Computed values

Fe2Ni5 (space group R-3m), +1.5% biaxial strain in the (11-20) plane by r2SCAN -> density of states within about 0.2 eV of the Fermi level 0.922 states/eV per atom, spin polarisation near the Fermi level -69.90 %, largest spin moment on one atom 2.810 μB
Nb2W5 (space group C2/m, no. 12) by PBE+rVV10L -> density of states within about 0.2 eV of the Fermi level 0.418 states/eV per atom
Cd3In (space group Pm-3m, no. 221) by rev-vdW-DF2 -> density of states within about 0.2 eV of the Fermi level 0.362 states/eV per atom, mean Fermi velocity 13.77 10⁵ m/s
CaGe2 (space group Cmmm, no. 65) by revTPSS -> density of states within about 0.2 eV of the Fermi level 0.397 states/eV per atom, energy relative to the R-3m structure 87.31 meV/atom
Pd3Al (space group Pm-3m, no. 221) by PBEsol -> density of states within about 0.2 eV of the Fermi level 0.809 states/eV per atom, mean Fermi velocity 3.511 10⁵ m/s
GaSn3 (space group Fm-3m, no. 225), cell parameters taken from GaPb3 by revPBE (remark: doubtful) -> density of states within about 0.2 eV of the Fermi level 0.710 states/eV per atom, mean Fermi velocity 8.704 10⁵ m/s
TaWS4, sheet by PBE -> density of states within about 0.2 eV of the Fermi level 0.410 states/eV per atom
TaSiC2 (space group P-4m2, no. 115) by PW91 -> density of states within about 0.2 eV of the Fermi level 0.532 states/eV per atom, mean Fermi velocity 4.002 10⁵ m/s